Mo1 Ni7 (space group P6̄m2, hexagonal), -1% isotropic strain within the (0001) plane by HSE12s → theoretical bandgap 0.00 eV